DFT results

VASP (PBE) run on TiC electrode on a HfO₂/SiO₂ bilayer (2.1 nm/0.7 nm) with the oxygen plane missing 3 of its atoms, the contact plane missing 4 and the second plane containing 3 nitrogen finished: threshold voltage = 0.375 V, log10 of the gate leakage = -5.66 A/cm², channel charge = 4.52 10¹²/cm², effective work function = 4.58 eV
r2SCAN+rVV10 run on ordered CdSe₀.₅S₀.₅ (space group Pmc2₁, No. 26) finished: energy of formation = -0.75 eV/atom
r2SCAN with spin-orbit coupling, ΔSCF scaled to measurement run on K2HfO3 (space group Pnma) finished: energy of Bi³⁺'s A band in absorption = 3.13 eV
r2SCAN run on SiO2: α-quartz with 2 F and 2 H added, and 1 O removed, in charge state +2, structure 11c515 finished: energy from the start = -1.29 eV
r2SCAN+rVV10 run on Ru8 Th3 Y5 (space group Pm-3m, No. 221) finished: volume = 20.3 Å³/atom
HSE06 run on Cl16 F16 K7 Li1 Sc8 (space group Fmm2, No. 42) finished: net moment = 0.00 μB/atom
a search for surface states (r2SCAN+rVV10) run on LiInSe2 (space group R-3m) finished: calculated part of the gap that surface states fill = 0.00 eV, calculated reach of filled surface states into the gap = 0.00 eV, calculated reach of empty surface states into the gap = 0.00 eV
PBE run on Au film grown at 320 K and 0.5 ML/s on the Pd(100) substrate strained by −2% finished: terrace barrier = 0.553 eV, descent barrier = 0.483 eV
HSE06 run on BaCu2S2 (space group Pnma) finished: calculated least direct gap = 2.07 eV; vs measured: band gap 2.3 eV (α)
PBE run on Ba1 Ga2 Sc2(103) surface (space group I4/mmm, No. 139) finished: work function = 2.95 eV
PBEsol run on Zn2Cd2STe3 on GaSb at +0% strain, cation first finished: size of the barrier's strain = 0.0983 %
r2SCAN run on Co1 Fe1 P4 (space group P2/m, No. 10) (remark: the magnetic order is undecided) finished: net moment = 0.17 μB/atom
PBE run on Lu1 Ni1(010) surface (space group Cmcm, No. 63), no spin finished: surface energy = 1.04 J/m2
r2SCAN run on Co2VSn (space group Fm-3m) finished: density = 8.95 g/cm³, energy above competing phases = -2 meV/atom, cohesive energy = 4.43 eV/atom, states at Fermi level = 0.91 per eV per atom
r2SCAN run on Hf8 N9 (space group R-3m, No. 166) finished: volume = 11.9 Å³/atom
HSE06 run on Al1 O2 Tl1 (space group R32, No. 155) finished: net moment = 0.00 μB/atom
HSE06 run on N (CN = 4) neighboring Nb and Si (HfO₂ host, Δμ(O) = −3.35 eV) (remark: Fermi level 2 eV below the conduction edge) finished: formation energy = 1.95 eV
r2SCAN run on Ca1 Li2 Mo2 N4 (space group R-3m, No. 166) finished: energy of formation = -0.92 eV/atom
r2SCAN+rVV10 run on K1 Nb1 Te2 (space group P6₃/mmc, No. 194) finished: volume = 27.9 Å³/atom
the study of doping limits (r2SCAN+rVV10, against HSE06's band edges) run on Be4 K1 P3 (space group P4/mmm, No. 123) finished: p-type doping limit above the valence-band top = -0.62 eV, n-type doping limit below the conduction-band bottom = -0.21 eV
r2SCAN+rVV10 run on Gd2TeS2 (space group Immm) finished: net moment = 0.00 μB/atom
r2SCAN run on half-Heusler LiMgSb finished: density = 3.48 g/cm³, energy above competing phases = -85 meV/atom, cohesive energy = 2.65 eV/atom
r2SCAN run on In2 N4 Sc2 Zr3 (space group R-3m, No. 166) finished: energy of formation = -1.56 eV/atom
r2SCAN run on Cu1 Pb1 Y1 (space group F-43m, No. 216) finished: volume = 23.2 Å³/atom